Calculated properties

| formula | space group | method | remark | result |
|---|---|---|---|---|
| ErK₃O₆Tb₂ | C2/m, #12 | r²SCAN | - | distance to the next valence band 0.00 eV |
| Sr3Cu3Zn | Cmcm | r²SCAN | - | interband ε2 (3 eV) 4.6; interband ε2 (5 eV) 2.9 |
| Br$_{2}$ClLu | C2/m | HSE | - | calculated least direct gap 5.27 eV; calculated band gap with spin-orbit coupling 5.17 eV |
| Ir-Zn compound IrZn$_{2}$ | I4/mmm | r²SCAN | - | mean Bader basin volume (Ir) 18.8 Å³; mean Bader basin volume (Zn) 11.0 Å³ |
| Ca2Ga2Si | C2/m | r²SCAN | - | elastic constant (C11) 91.6 GPa; elastic constant (C12) 26.5 GPa; elastic constant (C13) 31.2 GPa; elastic constant (C22) 117 GPa; elastic constant (C23) 32.3 GPa; elastic constant (C33) 98.6 GPa |
| Mg$_{2}$Rh$_{2}$As (magnesium rhodium arsenide) | P4/mbm | r²SCAN | - | field gradient Vzz (Mg) 1.83 ×10²¹ V/m²; field gradient's asymmetry (Mg) 0.21; quadrupole coupling size (Mg) 8.79 MHz; highest NQR line (Mg) 2.61 MHz; field gradient Vzz (Rh) 6.04 ×10²¹ V/m²; field gradient's asymmetry (Rh) 0.50 |
| ordered LaIn$_{0.5}$Al$_{1.5}$ | Fmmm | r²SCAN | - | mean interband ε2 from 800 to 2500 nm 17 |
| ordered W$_{0.75}$Mo$_{0.25}$Te$_{2}$ | P$\bar{6}$m2 | r²SCAN+rVV10 | - | bulk over shear modulus 1.26; longitudinal sound speed 3.03 km/s; transverse sound speed 1.88 km/s; mean sound speed 2.07 km/s; Debye temperature 209 K; minimum lattice thermal conductivity 0.43 W/(m K) |
| ordered YTa$_{0.5}$Nb$_{0.5}$Ge | P$\bar{4}$m2 | r²SCAN | metallic, and in good metals electrons carry most of the heat | bulk over shear modulus 1.83; longitudinal sound speed 4.93 km/s; transverse sound speed 2.77 km/s; mean sound speed 3.08 km/s; Debye temperature 332 K; minimum lattice thermal conductivity 0.76 W/(m K) |
| Dy$_{2}$O$_{2}$S | P$\bar{3}$m1 | r²SCAN shifted to the HSE06 gap | - | refractive index at long wavelengths 2.16; electronic permittivity 4.67; refractive index at 589 nm 2.22; birefringence at long wavelengths 0.002; birefringence at 589 nm 0.000; Abbe number 30 |
| Hf-Pt-Zn compound HfPtZn$_{2}$ | Cmcm | r²SCAN | - | width of hyperbolic range 0.00 eV; mean interband ε2 from 800 to 2500 nm 40 |
| Rb3PdH5 | P4/mbm | HSE | - | calculated band gap 3.8 eV |
| La-Mg-Au-Sn compound La$_{2}$MgAu$_{4}$Sn$_{3}$ | P$\bar{4}$m2 | r²SCAN | - | mean Bader basin volume (La) 24.3 Å³; mean Bader basin volume (Mg) 6.9 Å³; mean Bader basin volume (Au) 28.6 Å³; mean Bader basin volume (Sn) 23.0 Å³ |
| NASICON-type Fe$_{2}$Li$_{3}$O$_{12}$P$_{3}$ | - | r²SCAN+U | - | effective density of valence states at 300 K 6e+20 per cm³; distance to the next valence band of its spin 0.00 eV; distance to the valence top of the other spin 0.12 eV |
| Ba-Mg-Al-Sn compound Ba$_{2}$MgAl$_{3}$Sn$_{4}$ | P$\bar{4}$m2 | r²SCAN | - | interband ε2 (3 eV) 19; interband ε2 (5 eV) 4.5 |
| C$_{8}$H$_{8}$F$_{6}$N$_{2}$O$_{4}$S$_{2}$ | Cc | r²SCAN+rVV10 | - | mean Bader charge (C) 0.72 e; mean Bader charge (H) 0.12 e; mean Bader charge (O) -1.37 e; mean Bader charge (N) -1.32 e; mean Bader charge (S) 2.71 e; mean Bader charge (F) -0.67 e |
| Ti-Co-In compound Ti$_{3}$Co$_{4}$In | P4/mmm | r²SCAN | - | mean Bader basin volume (Ti) 9.8 Å³; mean Bader basin volume (Co) 15.7 Å³; mean Bader basin volume (In) 17.0 Å³ |
| Sr3BO5 | I4/mcm | r²SCAN | - | permittivity at 633 nm (ε1) 1.8; permittivity at 633 nm (ε2) 0.52 |
| TlPb$_{2}$InBr$_{6}$ (thallium lead indium bromide) | R3 | r²SCAN+rVV10 shifted to the HSE06 gap | - | onset of direct absorption at 1 per μm 3.49 eV; calculated onset above band gap 0.18 eV; onset of direct absorption at 10 per μm 3.82 eV; direct absorption at 589 nm 0.00 per μm; efficiency of an ideal solar cell 0.5 μm thick by direct absorption 1.2 % |
| SrMgAgZn2 | Imm2 | r²SCAN | - | unscreened plasma energy of free electrons 5.98 eV; least unscreened plasma energy over polarisations 5.57 eV; lowest plasmon 9.70 eV; plasmonic quality −ε1/ε2 at 633 nm 2.6; sunlight absorbed by an opaque piece 23 %; daylight through a 10 nm film 44 % |
| AsS$_{2}$Sc$_{3}$ | P$\bar{3}$m1 | r²SCAN | - | mean Bader charge (Sc) 1.65 e; mean Bader charge (As) -1.76 e; mean Bader charge (S) -1.59 e |
| Ce$_{3}$PrNd$_{2}$N$_{6}$ (cerium praseodymium neodymium nitride) | C2/m | r²SCAN | - | states at the Fermi level 0.52 per eV per atom |
| Br$_{2}$CdI | P$\bar{1}$ | r²SCAN+rVV10 | - | electrons per atom (filled shells, Cd 4d) 10; band centre from the valence band top (filled shells, Cd 4d) -8.28 eV; electrons per atom (filled shells, I 5p) 5.0; band centre from the valence band top (filled shells, I 5p) -1.90 eV; electrons per atom (filled shells, Br 4p) 5.6; band centre from the valence band top (filled shells, Br 4p) -2.71 eV |
| La-Ag-Au-Ga compound La$_{2}$AgAu$_{4}$Ga$_{3}$ | P$\bar{4}$m2 | r²SCAN | - | interband ε2 (0.5 eV) 90; interband ε2 (0.75 eV) 45; interband ε2 (1 eV) 31; interband ε2 (1.25 eV) 25; interband ε2 (1.5 eV) 22; interband ε2 (2 eV) 14 |